[r2SCAN meta-GGA] α-AgVO3 in C2/c, No. 15: B0 = 42 GPa
[r2SCAN meta-GGA] MgNiRuAl in F-43m, No. 216: B0 = 158 GPa
[r2SCAN meta-GGA] RbBe2P3O10 in C2/c, No. 15: B0 = 44 GPa
[r2SCAN+rVV10] galenobismutite (PbBi2S4): B0 = 34 GPa [observed: bulk modulus 51 GPa (galenobismutite, single crystal, third-order Birch-Murnaghan fit to 20.9 GPa, X-ray diffraction under pressure)]